Calculated properties

The band of the O-H stretch of OH bonded to Ga and Mo (one mode per cell) at the reacting site before the step O-H* + O-MoO2Cl* → (O)2MoO2* + HCl (earlier: MoO2Cl2 binds at O-H and loses Cl as HCl) on amorphous InGaZnO4 with 6.9 OH per nm² (1.2 nm² cell) was studied in rev-vdW-DF2 (remark: not checked against measurements; one small patch, and a learned potential made the glass), where its integrated IR absorption intensity per cell, polarised along the surface normal equals 15 km/mol.

The band of the umbrella of CH3 bonded to O (3 modes per cell) at the reacting site before the step O-Hf(OMe)3* → O-HfH(OMe)2* + H2C=O (earlier: Hf(OMe)4 monomer binds at O-H and loses OMe as MeOH) on low-cristobalite SiO₂(101) (single-silanol coverage: 4.9 nm⁻²) (computational cell 1.6 nm² in area) was studied in r2SCAN+rVV10 (remark: not checked against measurements), where its integrated IR absorption intensity per cell, polarised along the surface normal equals 0.5 km/mol.